Simulation summary

ScNiH3 (Cmcm) / r²SCAN (remark: the magnetic order is undecided) / maximum on-site magnetic moment 0.49 Bohr magnetons / magnetization 0.20 T / Fermi-level spin polarization magnitude 41 % / lowest energy among non-FM spin configurations, referenced to FM 2 meV per magnetic atom